Compound, Functional, Remark, Energy of the substitutional Pt above the most stable state of Pt there [eV], Energy of the pair of substitutional Pt and a vacancy on Cu sites above the most stable state of Pt there [eV], Energy of the Pt interstitial or interstitialcy above the most stable state of Pt there [eV]
Pt grain boundary diffusion along the Σ9 (221)[1-10] symmetric tilt boundary in fcc Cu, RPBE, the same calculation in r2SCAN missed its lab check, 0.00, 0.46, 0.84